| crystal | case | theory | remark | C_Q(¹⁷O) [MHz] |
|---|---|---|---|---|
| low-density amorphous InGaZnO4 (5.24 g/cm³) | O atom (bonded to 3 Ga at 1.87 to 1.91 Å), undefected host, quenched structure no. 4 | LAK on r²SCAN geometries | such values missed their lab check; a learned potential made the glass | 5.36 |